Calculated properties

Compound, System, Theory, Remark, dNN of Ag [Å]
an extra Ag atom in amorphous Al2O3, "charge -1, mean over cells' lowest sites", r2SCAN, this method missed its lab check; a learned potential made the glass, 2.42